Formula  System  Theory  Remark  Shortest bond length Al-Al [Å]  Longest bond length Al-Al [Å]  Bond length Al-Cl (to the adsorbate) [Å]  Bond length Al-Mo (to the adsorbate) [Å]
bare Al(111)  surface Al atom (bonded to 6 Al, and to Cl and Mo of the adsorbate; 0.4 Å above the adsorbate-free surface's top heavy atom) beside intact adsorbed MoO2Cl2, coverage 0.91 per nm²  r2SCAN+rVV10  partly dissociated, with a bond stretched by over 18%; at best metastable, as a reacted form is lower  2.79  2.90  2.31  3.15